Au2In2Bi (space group P-3m1) by PET-MAD-S 1.6 (machine-learned potential) -> bulk modulus B0 68 GPa
Mn2SSe2, isolated sheet by DFT (LDA) -> formation energy from the elements -0.33 eV atom⁻¹
TiIrRh (space group P2/m), 1 + 1 superlattice by DFT-r2SCAN -> formation energy from the elements -0.77 eV atom⁻¹
MnFe (space group Pm-3m) by DFT-PBEsol -> density of states within about 0.4 eV of the Fermi energy 1.341 states/eV per atom, spin polarisation in the vicinity of the Fermi level 54.01 %, maximum local spin moment 1.622 Bohr magnetons
ZrScCu4Ag6 (space group Pmm2), 1 + 1 superlattice by DFT-PBEsol -> density of states within about 0.4 eV of the Fermi energy 0.503 states/eV per atom
NaPoSe2 (space group I41/amd) by PET-MAD-S 1.6 (machine-learned potential) -> formation energy from the elements -0.63 eV atom⁻¹
Pt5In (space group Cmmm) by DFT-PBEsol (remark: doubtful: the average over energy may be far from the value at the Fermi level itself, and can even change the other way) -> density of states within about 0.4 eV of the Fermi energy 0.827 states/eV per atom
Fe6AlGa (space group Pmmm), 3 + 3 superlattice by DFT-HSE06 (remark: doubtful: the cells may be in different spin or electronic states, so their differences needn't come from the stated change) -> magnetization M 2.05 Bohr magnetons per atom
BaSrTi2O6 (space group Pmm2), 1 + 1 superlattice by DFT (LDA) -> electron effective mass 0.60 mₑ
MoFePt2 (space group P4/mmm) by EAM (force field) -> bulk modulus B0 201 GPa
HfIrSi (space group Pnma) by PET-OMAD-S (machine-learned potential) -> Voigt–Reuss–Hill shear modulus 95.64 GPa, Young's modulus E in the Hill approximation 247.8 GPa, highest phonon frequency at q = 0 for the cell used in the calculation 392.5 cm⁻¹, Voigt-Reuss-Hill Poisson ratio ν_VRH 0.295, longitudinal wave speed cL in a polycrystal 4.810 km s⁻¹, isotropic aggregate VS 2.592 km s⁻¹
Co4Mn2GaSi (space group P4/mmm), 1 + 1 superlattice by DFT-PBEsol -> density of states within about 0.4 eV of the Fermi energy 0.459 states/eV per atom, spin polarisation in the vicinity of the Fermi level 70.84 %, maximum local spin moment 2.934 Bohr magnetons